First-principles data

P4/mmm NbRu(111) on Pmc21 AlGaN2(100) [wurtzite (11-20)]
functional: r²SCAN+rVV10
minimum atom–atom distance between film and substrate: 2.04 Å
interfacial dipole: 0.115 eV

Ti (10-11) on rhombohedral MoS2 (0001)
functional: r²SCAN+rVV10
minimum atom–atom distance between film and substrate: 2.34 Å
interfacial dipole: -0.817 eV

ScS (100) on Li3Sb (100)
functional: r²SCAN+rVV10
minimum atom–atom distance between film and substrate: 2.28 Å
interfacial dipole: 0.652 eV

Fm-3m Al(111) on P42/mnm ZnF2(101)
functional: r²SCAN+rVV10
minimum atom–atom distance between film and substrate: 1.83 Å
interfacial dipole: -1.02 eV

In (101) on ZnGa2O4 (111)
functional: r²SCAN+rVV10
minimum atom–atom distance between film and substrate: 2.23 Å
interfacial dipole: 1.18 eV

GaSb (110) on CrSi2 (10-10)
functional: r²SCAN+rVV10
minimum atom–atom distance between film and substrate: 2.60 Å

IrO2 (101) on AlInN2 (110) [wurtzite (10-10)]
functional: r²SCAN+rVV10
minimum atom–atom distance between film and substrate: 1.82 Å
interfacial dipole: 0.392 eV

P4/mmm Ba2Nb5O9(001) on F-43m AlSb(110)
functional: r²SCAN+rVV10
minimum atom–atom distance between film and substrate: 3.43 Å
interfacial dipole: -2.33 eV

Os (10-10) on SiC (110) (F-43m)
functional: r²SCAN+rVV10
minimum atom–atom distance between film and substrate: 2.02 Å
interfacial dipole: -0.0505 eV

Pt (100) on MgAl2O4 (100), fit 4
functional: r²SCAN+rVV10
minimum atom–atom distance between film and substrate: 2.01 Å

P63/mmc Ti(0001) on Pmn21 Cu2MgSiSe4(010)
functional: r²SCAN+rVV10
minimum atom–atom distance between film and substrate: 2.47 Å
interfacial dipole: -0.0217 eV

Nb2AlC (0001) on AlGaN2 (100) [wurtzite (11-20)]
functional: r²SCAN+rVV10
minimum atom–atom distance between film and substrate: 2.17 Å
interfacial dipole: 0.654 eV

I4/mcm Mo2B(101) on F-43m BAs(110)
functional: r²SCAN+rVV10
minimum atom–atom distance between film and substrate: 2.10 Å
interfacial dipole: -0.866 eV

Im-3m W(110) on R-3c Al2O3(01-12)
functional: r²SCAN+rVV10
minimum atom–atom distance between film and substrate: 2.14 Å
interfacial dipole: 1.18 eV

Imm2 Cu2GeTe3(010) on F-43m AlSb(110)
functional: r²SCAN+rVV10
minimum atom–atom distance between film and substrate: 2.54 Å
interfacial dipole: -0.249 eV

Fe (100) on orthorhombic SrZrO3 (010)
functional: r²SCAN+rVV10
minimum atom–atom distance between film and substrate: 1.94 Å
interfacial dipole: 0.580 eV